When hexagonal Mg2Pd (P6222) is calculated with EAM (force field) (remark: doubtful: it relaxed to a cell whose proportions differ from the given one's by over 8%), the volume per atom is 20 Å^3/atom.
When rhombohedral ordered In0.5Al1.5O3 (R3) (+2% isotropic strain within the (0001) plane) is calculated with HSE06@PBE, the computed electronic band gap is 5.1 eV.
We ran GGA-PBE on zircon-type ScPO4 (-0.75% [110] uniaxial strain) (remark: doubtful) and found that its orientationally averaged effective hole mass (harmonic average) is 2.451 m_0.
We ran GGA-PBEsol on auricupride (AuCu3) (remark: doubtful) and found that its volumetric mass density is 12.54 g/cm3.
We ran GGA-PBE on MoWTe4 (P-6m2) and found that its electron effective mass is 0.51 m_0.
We ran PET-OMAD-S (machine-learned potential) on orthorhombic ZrTaSi2 (Pmmm) (remark: without LO-TO splitting) and found that its top zone-centre optical mode is 402 cm-1.
We ran PET-OMat-S+D3(BJ) (machine-learned potential) on rhombohedral GaSbSe2Te (R3m) (remark: without LO-TO splitting) and found that its top zone-centre optical mode is 215 cm-1.
In experiments on RuSe2 (Pa-3), the band gap is 0.9 eV. When hexagonal RuSe2 (P63/mmc) is calculated with MS2, the computed electronic band gap is 0.0 eV.
We ran GGA-PBEsol on VFe2Al (Fm-3m) and found that its volume per atom is 11 Å^3/atom.
We ran rSCAN on cubic NbRu2Ir (Fm-3m) and found that its computed electronic band gap is 0.0 eV.
We ran GGA-PBE on trigonal Sn2PbSeTe2 (P3m1) and found that its volume per atom is 32 Å^3/atom.
When orthorhombic Pb4Sn2P2O13 (Imm2) is calculated with optB88-vdW, the orientationally averaged effective hole mass (harmonic average) is 0.937 m_0.
We ran rev-vdW-DF2 on trigonal Ag2PbPI (P3m1) and found that its compression modulus is 41 GPa.
When SrBaMn2O5 (Pmmm) is calculated with GGA-PBEsol, the formation energy per atom is -2.3 eV atom⁻¹.
When HfZr2CN2 (C2/m) (+0.5% biaxial strain in the (001) plane) is calculated with GGA-PBEsol, the volume per atom is 12 Å^3/atom.
When tetragonal MoGe2 (+1% isotropic strain within the (001) plane) is calculated with r²SCAN+rVV10, the DOS near E_F (about ±0.2 eV) is 0.167 states/eV per atom and the Fermi velocity averaged over the Fermi surface is 3.987 10⁵ m/s.